DFT results

NdCu4Be in P-6m2 was studied in r2SCAN with the coupling to phonons, where its γ (r2SCAN, with SOC correction if any) equals 14.71 mJ/(mol K²).
Sc$_6$Ni$_2$N in P2$_1$/c was studied in r2SCAN, where its bulk elastic modulus equals 89 GPa.
Ti$_2$Mn in I4/mmm (double counting: fixed, bands: r2scan, kelvin: 600, wavelength: 5000) was studied in r2SCAN+DMFT at 600 K with a fixed double counting, paramagnetic, from the conductivity under 0.5 eV, where its effective plasma frequency ω$_p$ from the DMFT optical spectral weight below 0.5 eV equals 4.30 eV.
Within r2SCAN+rVV10, the AuSe$_4$S$_2$Br$_2$ (1-10) surface in P-1 is found to have a surface formation energy of 0.19 J/m2.
Bi2GeTe4 in R-3m was studied in Boltzmann equation in r2SCAN+rVV10, where its mean relative phonon linewidth at 300 K (BTE, r2SCAN) equals 8.70 %.
CsSn$_6$Te$_8$ in C2/m was studied in r2SCAN+rVV10, where its bulk elastic modulus equals 25 GPa.
Within r2SCAN, ordered Ta$_{1.5}$Nb$_{1.5}$Sn in R32 is found to have a density of 11.82 g/cm^3, an energy relative to competing phases of 7 meV/atom, a cohesive energy of the solid of 6.36 eV atom⁻¹ and a Fermi-level density of states of 1.44 per eV per atom.
calcio-olivine (C2S) was studied in r2SCAN, where its density equals 2.98 g/cm^3, its energy relative to competing phases equals -24 meV/atom and its cohesive energy of the solid equals 6.20 eV atom⁻¹. Experimentally, it has a density of 2.965 g/cm³ (γ, 298 K).
Ag$_2$ZnGeTe$_4$ in I-4 (gap: own, wavelength: 589, thickness: 500) was studied in r2SCAN with independent particles and r2SCANh's gap, where its polarization anisotropy of the absorption onset equals 0.17 eV, its absorption coefficient at 589 nm equals 37.94 per μm, its theoretical maximum solar cell efficiency for a film 500 nm thick equals 27.9 % and its high-frequency dielectric constant ε$_∞$ in the independent-particle approximation equals 10.07.
Fe$_4$CoAl$_5$ in P4/mmm was studied in r2SCAN, where its volume per atom equals 12.5 Å³/atom.
Within strained cells' levels (r2SCAN, without spin-orbit coupling), Ca$_5$Bi$_6$O$_8$Cl$_{12}$ in Immm is found to have a deformation potential constant E$_1$ for electrons of 4.8 eV.
Within r2SCAN+D4, rhombohedral antimony triselenide in R-3m is found to have a density of 5.83 g/cm^3 and an energy relative to competing phases of 19 meV/atom. As measured, Sb2Se3 (Pnma) has a density of 5.81 g/cm³ (300 K).
La$_3$YO in Pm-3m was studied in r2SCAN, where its lowest principal value of ρ$_e$-ph at 300 K from r2SCAN with any correction for spin-orbit interaction equals 37.61 micro-ohm cm.
perovskite SrBiO$_3$ was studied in HSE06, with r2SCAN's spin-orbit correction, where its calculated photodiode band gap equals 1.10 eV.
Within HSE06, Ba2Cu2S3 in C2/m is found to have a calculated band-gap energy of 2.10 eV.
Within phonons alone in r2SCAN, at 300 K, Ca$_2$Au$_7$Al$_3$ in P2/m is found to have an electron λ$_{mfp}$ (300 K, r2SCAN) of 4.8 nm.